Simulation summary

Within r2SCAN+rVV10, hexafluoroacetylacetone (enol) adsorbed on hydroxylated monoclinic HfO2(001), with 7.6 bridging OH per nm² (coverage 0.95 per nm², reacted: split into C5HO2F6 (on Hf) and H (on O), 1 O-H bond opened) (remark: not checked against measurements; other products may be lower) is found to have a reactive adsorption energy E_ads vs. gas-phase adsorbate (more negative = stronger binding) of -1.64 eV.